First-principles data

## BaCa3Ge4Zn4 (space group C2/m, No. 12), -2.4% uniaxial strain along [001], other dimensions held
DFT (r2SCAN) results
near-Fermi-level density of states (DOS, window half-width ≈ 0.4 eV): 0.199 states/eV per atom
elastic strain energy: 6.216 meV atom⁻¹
applied uniaxial stress (σ > 0 for tension): -3.668 GPa

## A15 Cr3Si, -3.6% biaxial strain in the (001) plane
DFT (PBEsol) results
minimum optical phonon frequency ω_min at the Γ point (imaginary modes negative): 223.8 cm-1

## CW2 (space group I4/mcm, No. 140)
DFT (PBEsol) results
ΔH_f: 0.31 eV atom⁻¹
experiment: CW2 (phase not stated): formation enthalpy -6.3 kcal/mol, or -0.0911 eV/atom (298 K, combustion calorimetry)

## CHfN3Zr3 (space group Pm-3m, No. 221)
hybrid DFT (HSE06) results
Poisson's ratio (Voigt–Reuss–Hill average): 0.216
longitudinal sound velocity v_l (polycrystalline): 7.728 km/s
transverse elastic wave velocity in the polycrystal: 4.651 km/s
Θ_D (elastic): 668.2 K

## AgAuBr3Cl (space group Cc, No. 9)
r2SCAN+D3(BJ) results
m_e*: 0.81 m₀

## CuPSSi (space group R3m, No. 160)
DFT (r2SCAN) results
cell volume per atom: 17.7 Å³/atom

## LuInS2 (space group R3m)
DFT (r2SCAN) results
density: 5.950 g/cm^3
⟨d_NN⟩: 2.788 Å
unit cell dimension a: 3.873 Å
cell parameter along the c axis: 22.81 Å
average nearest-neighbor distance at the 3-coordinate S site: 2.686 Å

## Ba3SSe2 (space group P-3m1)
DFT (r2SCAN) results
Θ_D (elastic): 226.7 K

## MgSc2Zr (space group P4/mmm)
DFT (PBEsol) results
ΔH_f: -0.05 eV atom⁻¹

## AlCuMo2 (space group I4/mmm, No. 139), on the lattice of V2CuAl
DFT (r2SCAN) results
in-plane ρλ product: 7.041 10⁻¹⁶ Ω m²
ρλ along the c-axis: 13.47 10⁻¹⁶ Ω m²

## L21 AlCu2Ti, +1.5% uniaxial strain along [110]
DFT (r2SCAN) results
minimum optical phonon frequency ω_min at the Γ point (imaginary modes negative): 137.7 cm-1

## zinc-blende InSb (space group F-43m, No. 216), +2% uniaxial strain along [110], other dimensions held
DFT (r2SCAN) results
minimum optical phonon frequency ω_min at the Γ point (imaginary modes negative): 167.8 cm-1